DFT results

## hexagonal tantalum carbide (space group P6_3/mmc, hexagonal)
r²SCAN results
energy of formation: -0.34 eV per atom
experimental value: TaC (Fm-3m): formation enthalpy -35 kcal/mol (298 K)

## tetragonal Ni2CsAs2 (space group I4/mmm, tetragonal)
r2SCAN+rVV10 results
energy of formation: -0.46 eV per atom